First-principles data

Calculations on SrScSi4N7 (P63mc) with r2SCAN meta-GGA (remark: without LO-TO splitting) yield a top optical phonon of 1053 cm-1.
With r2SCAN+rVV10, we obtain for ZnIn2Te3S (P1) (remark: without LO-TO splitting) a top optical phonon of 288 cm-1.